Computed values

Ta3Co (Pm-3n), Mn substituting for Ta, 1 in 24 by SevenNet-0 (machine-learned potential) -> substitution energy -0.05 eV
Sb2OS2 (Cmc21), (100) surface, 3.9 Å film by DFT (r2SCAN) (remark: doubtful: the cells may differ in a second way, such as a distortion that only some of them made, so their differences needn't come from the stated change) -> theoretical E_gap 1.70 eV
PdTe2 (P-3m1), Ir substituting for Pd, 25% Ir by HSEsol -> density of states N(E) averaged over approximately E_F ± 0.4 eV 0.291 states/eV per atom
tetragonal In5NiPd4 (P4/mmm), (101)-oriented surface, film thickness 12.6 Å by hybrid DFT (HSE06) -> theoretical E_gap 0.00 eV
hexagonal Cu2Pt3Ba (P6/mmm), neutral vacancy on the copper sublattice (V_Cu), 36-atom supercell by HISS -> density of states N(E) averaged over approximately E_F ± 0.4 eV 0.232 states/eV per atom
Sc3GaO (Cmcm), (110) surface, 12.7 Å film by DFT (r2SCAN) -> surface energy per unit area 1.46 J/m²
tetragonal Ir5Sc4Y (P4/mmm), neutral vacancy on the scandium sublattice (V_Sc) (14-fold site), 40-site supercell, all Δμ = 0 relative to the elemental phases by DFT (r2SCAN) (remark: doubtful) -> E_form 4.10 eV
monoclinic Y4SiPTeSe (P2/m) by DFT (PBEsol) -> isotropic aggregate V_P 5.162 km s⁻¹, v_t (polycrystal) 3.023 km s⁻¹, elastic Debye temperature θ_D 344.0 K
PrCo2Si2 (I4/mmm) by DFT (PBEsol) -> unit-cell parameter a 3.890 Å, unit-cell edge length c 9.682 Å
tetragonal Ga2PtZr2 (P4/mbm), substitutional niobium impurity at the zirconium site (Nb_Zr), sublattice concentration 1/12 by MACE-MPA-0 (machine-learned potential) -> substitution energy 0.92 eV
Sr2AgGa (P4/mmm), neutral Ag-on-Ga antisite, 32-atom cell by DFT (PBEsol) -> density of states N(E) averaged over approximately E_F ± 0.4 eV 0.665 states/eV per atom
K2PtSe2 (C2/m) by hybrid DFT (HSE06) -> theoretical E_gap 1.99 eV
triclinic RbICl (P-1), (100)-oriented surface, film thickness 9.1 Å by r2SCAN+D3(BJ)-ATM -> VBM depth below vacuum 5.54 eV
monoclinic SnGe2 (C2/m), (100)-oriented surface, slab thickness 6.3 Å, H-passivated by DFT (PBEsol) -> theoretical E_gap 0.78 eV
rock-salt titanium carbide (Fm-3m) by DFT (r2SCAN) -> VRH Poisson's ratio 0.204, isotropic aggregate V_P 10.31 km s⁻¹, v_t (polycrystal) 6.283 km s⁻¹, elastic Debye temperature θ_D 953.6 K; vs measured: Poisson's ratio 0.191, longitudinal speed of sound 10.09 km/s (ceramic, 96% dense, pulse-echo ultrasonic), transverse speed of sound 6.1 km/s (ceramic, 96% dense, pulse-echo ultrasonic), Debye temperature 935 K (300 K)
Sc2BiSbSe6 (Cm) by rev-vdW-DF2 -> electron effective mass 0.54 m_0